The reaction O-H* + O-Zr(NEtMe)3* → (O)2Zr(NEtMe)2* + HNEtMe (later ligand exchange; following O-H* + Zr(NEtMe)4 → O-Zr(NEtMe)3* + HNEtMe; the grafted Zr is bonded to two O of the surface) on hydroxylated m-ZrO2(-111), OH_br density = 4.5 nm⁻² (br = bridging) (surface supercell of 1.33 nm²) was studied in HSE06-D3(BJ)//r²SCAN+rVV10 (remark: not checked against measurements), where its reaction energy to the separated products at the best site found equals 0.84 eV and its ΔE(ads. products), pre-desorption reaction energy equals 0.67 eV.
Within DFT (r2SCAN), the Ir/TiN/Ir sandwich with fcc (111) metal and a 6-plane B1 TiN(001) interlayer (stack listed bottom to top, 16:11:16 surface unit cells, maximum strain 2.4%, twist between close-packed rows of successive crystals 4° then 4°, leads twinned) (remark: an idealized interface) is found to have a lower Ir/TiN interfacial interlayer spacing of 2.42 Å, a d_min(Ir-N) between the bottom Ir and the TiN of 2.14 Å and a d_min(Ir-Ti) between the bottom Ir and the TiN of 2.51 Å.
The reaction N (adatom) + Si (top layer) → N (top layer) + Si (adatom) (an adatom's exchange into the top layer) on clean Si(001)-2×1, strained by +3.0% in its plane (2.51 nm² cell) was studied in r²SCAN+rVV10 (remark: a bare dimer is flat rather than buckled in some state; its electronic state is in doubt; on this stretched face a flat dimer may be lower), where its ZPE correction to E_a equals -0.04 eV.
Within PBE0-D3(BJ), gaseous In(NHMe)3 is found to have a R(In-N), central atom-ligand of 2.019 Å, a central In atomic charge from intrinsic atomic orbitals of 1.10 e and a Q_Bader of the central In of 1.60 e.
Within r²SCAN+rVV10, the reaction Si-H + HF → Si-F + H2 of one molecule with one Si-H bond in hydrogenated amorphous silicon nitride (SiN:H) with 20% H (modelled as Si44N62H26) (at one 1.49 Å bond picked as typical, with the attacked Si bonded to 1 H and 3 N, and the leaving H to 1 Si, in the product) (remark: the glass is a bond-switching model) is found to have a Si–F distance (attacked atom to the molecule's F) of 1.63 Å.
Within r²SCAN+rVV10, the tetragonal polymorph of ZrO2 (P42/nmc) with 6.25% of its cation sites taken by La and 6.25% by Ta (0% biaxial strain relative to the polar phase's (001) plane, lowest-energy orientation for this phase, one Zr28La2Ta2O64 SQS cell) is found to have a CN_eff(La) of 7.8, an average bond length l_av of La of 2.414 Å, a CN_eff(Zr) of 6.4, an average bond length l_av of Zr of 2.145 Å, a CN_eff(Ta) of 5.0 and an average bond length l_av of Ta of 1.955 Å.
Within ωB97X-D3(BJ), gaseous MgEt2⁺ (doublet, cation of: diethylmagnesium) is found to have a minimum Mg–C distance between central atom and ligand of 2.124 Å, a largest Mg–C separation between centre and ligand of 2.234 Å and a C-Mg-C bond angle of 180 deg.
Within B2GP-PLYP-D3(BJ)//ωB97X-D3(BJ), gaseous CrS⁻ (sextet, anion of: chromium monosulfide) (remark: the quartet is spin-contaminated, so the true gap may differ much) is found to have a change in electronic energy from sextet to quartet of 0.52 eV.
Within DFT (r2SCAN), cleavage along the (101) plane of orthorhombic titanium disilicide [Fddd] (C54 crystal, b axis shortest and c longest, split between planes spaced 1.03 Å to give two silicon-terminated surfaces) is found to have a rigid decohesion energy at an opening of 0.15 Å of 0.122 J/m2, a rigid decohesion energy at an opening of 0.3 Å of 0.429 J/m2, a rigid decohesion energy at an opening of 0.45 Å of 0.846 J/m2, a rigid decohesion energy at an opening of 0.6 Å of 1.314 J/m2, a rigid decohesion energy at an opening of 0.8 Å of 1.942 J/m2 and a rigid decohesion energy at an opening of 1.05 Å of 2.643 J/m2.
the aqueous cleavage of the Ge-O bond of GeF3-OSiH3 (a cluster model of SiGe's oxide) by HF (3 further explicit waters, etchant at 1 mol/L, associative path) was studied in LC-ωPBE-D3(BJ)/SMD//B3LYP-D4 (remark: this method missed its lab check; the change with temperature is unreliable), where its log10 of the per-bond transition state theory rate in s⁻¹ at 80 °C in 1 M etchant equals 6.0.
Within LAK + defect scattering theory, substitutional Hf in cubic copper [Fm-3m] is found to have a Δρ_0/c in the dilute limit of 9.96 μΩ cm per at.%.
the gas-phase reaction P(NMe2)3 → PH(NMe2)2 + MeN=CH2 was studied in ωB97M(2)//PBE0-D3(BJ) (remark: not checked against measurements), where its reaction enthalpy at 298 K equals 116.0 kJ mol⁻¹.
the [Co(C5H5N)(H2O)5]²⁺ complex in water (octahedral, quartet, ligand bound by 1 ring N; ligand, in any protonation state: pyridine) was studied in ωB97M-V/SMD//B3LYP-D4 with 12 explicit outer waters, where its summed IAO partial charge of the outer waters equals 0.50 e.
Within DFT (r2SCAN), a Zn atom (bonded to 5 O; 3.82 Å from the defect) at an O vacancy (charge +2; the missing O was bonded to 3 In and 1 Ga; nearest metals In at 2.3 Å, In at 2.3 Å, Ga at 2.5 Å, In at 2.6 Å and In at 3.4 Å) in amorphous In-Ga-Zn oxide (In:Ga:Zn = 5:1:3) (remark: not checked against measurements; a learned potential made the glass; without the cell's charged background, about 0.2 eV higher per unit of positive charge; with the core hole its sign may differ) is found to have an initial-state Zn 1s core-level binding energy shift relative to the Zn average in the defect-free film of -0.05 eV and a Zn 1s binding energy shift in the initial-state approximation, relative to the same atom without the defect of 0.08 eV.
N on O's site next to a vacancy of In in bixbyite In2O3 [Ia-3] (charge +4, C1 symmetry, local vibrational mode: the 2nd highest of 6 found about its light atoms) was studied in HSE06 at r²SCAN's lattice (remark: its lab check passed, but had no case like this; further local modes may be missing), where its vibrational frequency in the harmonic approximation equals 1395 cm⁻¹.
CH3CH* → CH3* + CH* on Ru(10-15) was studied in RPBE//rev-vdW-DF2, where its activation energy from the adsorbed reactant equals 0.98 eV.